Simulation summary

Formula & Symmetry & Functional & Result \\
\hline
Ba$_5$BiO$_2$Sb & P4/mmm & r2SCAN with spin–orbit coupling & valence-band spin-splitting energy 0.00 meV; spin-splitting coefficient α$_{VB}$ 0.00 eV Å; CB spin splitting 0.00 meV; coefficient α of the linear-in-k spin splitting in the conduction band 0.00 eV Å \\
BiInLi$_4$O$_6$ & C2 & r2SCAN with spin–orbit coupling & valence-band spin-splitting energy 2 meV; CB spin splitting 0.00 meV \\
C$_{12}$H$_{16}$Cl$_4$N$_2$Pd & C2/m & r2SCAN with spin–orbit coupling & valence-band spin-splitting energy 0.00 meV; spin-splitting coefficient α$_{VB}$ 0.00 eV Å; CB spin splitting 0.00 meV; coefficient α of the linear-in-k spin splitting in the conduction band 0.00 eV Å \\
Al$_3$C$_3$Lu & P6$_3$/mmc & r2SCAN with spin–orbit coupling & valence-band spin-splitting energy 0.00 meV; spin-splitting coefficient α$_{VB}$ 0.00 eV Å; CB spin splitting 0.00 meV; coefficient α of the linear-in-k spin splitting in the conduction band 0.00 eV Å \\
PdGeS3 & C2/m & r2SCAN with spin–orbit coupling & valence-band spin-splitting energy 0.00 meV; spin-splitting coefficient α$_{VB}$ 0.00 eV Å; CB spin splitting 0.00 meV; coefficient α of the linear-in-k spin splitting in the conduction band 0.00 eV Å \\
KLi$_2$PS$_4$ & I$\bar{4}$2m & r2SCAN with spin–orbit coupling & valence-band spin-splitting energy 14 meV; CB spin splitting 0.00 meV \\
C$_{12}$H$_{16}$AgClN$_4$O$_6$ & P$\bar{4}$2$_1$c & r2SCAN with spin–orbit coupling & valence-band spin-splitting energy 0.00 meV; CB spin splitting 1 meV \\
Br$_5$LaSr & P2$_1$/m & r2SCAN with spin–orbit coupling & valence-band spin-splitting energy 0.00 meV; spin-splitting coefficient α$_{VB}$ 0.00 eV Å; CB spin splitting 0.00 meV; coefficient α of the linear-in-k spin splitting in the conduction band 0.00 eV Å \\
Mg3MoN4 & C2/m & r2SCAN with spin–orbit coupling & valence-band spin-splitting energy 0.00 meV; spin-splitting coefficient α$_{VB}$ 0.00 eV Å; CB spin splitting 0.00 meV; coefficient α of the linear-in-k spin splitting in the conduction band 0.00 eV Å \\
Ra2AgIO6 & Fm-3m & r2SCAN with spin–orbit coupling & valence-band spin-splitting energy 0.00 meV; spin-splitting coefficient α$_{VB}$ 0.00 eV Å; CB spin splitting 0.00 meV; coefficient α of the linear-in-k spin splitting in the conduction band 0.00 eV Å \\
BaHfS3 & Pnma & r2SCAN with spin–orbit coupling & valence-band spin-splitting energy 0.00 meV; spin-splitting coefficient α$_{VB}$ 0.00 eV Å; CB spin splitting 0.00 meV; coefficient α of the linear-in-k spin splitting in the conduction band 0.00 eV Å \\
C10H8Cl2Fe & C2/c & r2SCAN with spin–orbit coupling & valence-band spin-splitting energy 0.00 meV; spin-splitting coefficient α$_{VB}$ 0.00 eV Å; CB spin splitting 0.00 meV; coefficient α of the linear-in-k spin splitting in the conduction band 0.00 eV Å \\
Cl$_6$Cu$_2$NaSb & R$\bar{3}$ & r2SCAN with spin–orbit coupling & valence-band spin-splitting energy 0.00 meV; spin-splitting coefficient α$_{VB}$ 0.00 eV Å; CB spin splitting 0.00 meV; coefficient α of the linear-in-k spin splitting in the conduction band 0.00 eV Å \\
BrCs$_4$FO & P2$_1$/m & r2SCAN with spin–orbit coupling & valence-band spin-splitting energy 0.00 meV; spin-splitting coefficient α$_{VB}$ 0.00 eV Å; CB spin splitting 0.00 meV; coefficient α of the linear-in-k spin splitting in the conduction band 0.00 eV Å \\
F$_6$Rb$_3$Y & I4/mmm & r2SCAN with spin–orbit coupling & valence-band spin-splitting energy 0.00 meV; spin-splitting coefficient α$_{VB}$ 0.00 eV Å; CB spin splitting 0.00 meV; coefficient α of the linear-in-k spin splitting in the conduction band 0.00 eV Å \\
LiNbTe3O12 & P2 & r2SCAN with spin–orbit coupling & valence-band spin-splitting energy 0.00 meV; CB spin splitting 0.00 meV \\
Cl$_3$GaPb & C2/m & r2SCAN with spin–orbit coupling & valence-band spin-splitting energy 0.00 meV; spin-splitting coefficient α$_{VB}$ 0.00 eV Å; CB spin splitting 0.00 meV; coefficient α of the linear-in-k spin splitting in the conduction band 0.00 eV Å \\
Br$_2$ORb$_4$ & I4/mmm & r2SCAN with spin–orbit coupling & valence-band spin-splitting energy 0.00 meV; spin-splitting coefficient α$_{VB}$ 0.00 eV Å; CB spin splitting 0.00 meV; coefficient α of the linear-in-k spin splitting in the conduction band 0.00 eV Å \\
CuGaBr4 & P-42c & r2SCAN with spin–orbit coupling & valence-band spin-splitting energy 0.00 meV; CB spin splitting 0.00 meV \\
Ge$_2$Na$_4$S$_5$ & P$\bar{1}$ & r2SCAN with spin–orbit coupling & valence-band spin-splitting energy 0.00 meV; spin-splitting coefficient α$_{VB}$ 0.00 eV Å; CB spin splitting 0.00 meV; coefficient α of the linear-in-k spin splitting in the conduction band 0.00 eV Å \\
ordered Mg$_{0.75}$Cd$_{0.125}$Zn$_{0.125}$O & P4/mmm & r2SCAN with spin–orbit coupling & valence-band spin-splitting energy 0.00 meV; spin-splitting coefficient α$_{VB}$ 0.00 eV Å; CB spin splitting 0.00 meV; coefficient α of the linear-in-k spin splitting in the conduction band 0.00 eV Å \\
Cl$_8$Li$_2$PbTi & P$\bar{1}$ & r2SCAN with spin–orbit coupling & valence-band spin-splitting energy 0.00 meV; spin-splitting coefficient α$_{VB}$ 0.00 eV Å; CB spin splitting 0.00 meV; coefficient α of the linear-in-k spin splitting in the conduction band 0.00 eV Å \\
BiPSnSr$_2$ & P2$_1$/m & r2SCAN with spin–orbit coupling & valence-band spin-splitting energy 0.00 meV; spin-splitting coefficient α$_{VB}$ 0.00 eV Å; CB spin splitting 0.00 meV; coefficient α of the linear-in-k spin splitting in the conduction band 0.00 eV Å \\
AgBr$_4$Cs$_5$ & I4/mmm & r2SCAN with spin–orbit coupling & valence-band spin-splitting energy 0.00 meV; spin-splitting coefficient α$_{VB}$ 0.00 eV Å; CB spin splitting 0.00 meV; coefficient α of the linear-in-k spin splitting in the conduction band 0.00 eV Å \\